Calculated properties

| compound | space group | system | method | remark | result |
|---|---|---|---|---|---|
| scheelite SrWO₄ | I4₁/a | - | mBJ | - | calculated band gap 5.3 eV |
| GaBSb₂ | P3m1 | - | PET-MAD-S 1.6 (machine-learned potential) | without LO-TO splitting | highest zone-center phonon 544 cm⁻¹ |
| In₅GaN₆ | Cm | - | PBE | - | density 6.587 g/cm³; mean distance to the nearest neighbour 2.092 Å; lattice constant a 6.077 Å; lattice constant b 10.54 Å; lattice constant c 6.076 Å; β of the conventional cell 109.4 ° |
| TaV₄WC₆ | P-6 | biaxial ε∥ = -1.6%, (0001) plane | r2SCAN | - | density of states within about 0.4 eV of the Fermi level 0.810 states/eV per atom; energy relative to the unstrained cell 10.41 meV/atom; mean in-plane stress, positive in tension -10.48 GPa |
| Hf₂SSe₂Te | P3m1 | applied [11-20]–[0001] shear of +3.38% | r2SCAN+D3(BJ) | - | energy relative to the unstrained cell 0.939 meV/atom; shear stress 0.344 GPa |
| ZrMo₃Te₈ | Pm | - | rVV10 | - | lattice constant a 6.647 Å; lattice constant b 3.583 Å; lattice constant c 13.75 Å; density 7.111 g/cm³; mean distance to the nearest neighbour 2.803 Å; β of the conventional cell 93.62 ° |
| WPbSi2O8 | Pm | - | PBE | - | volume 12 Å³ per atom |
| GaAl₂P₃ | P3m1 | - | PBE | - | lowest optical phonon at the zone centre (negative if imaginary) 85.76 cm⁻¹; mean electronic relative permittivity 8.918 |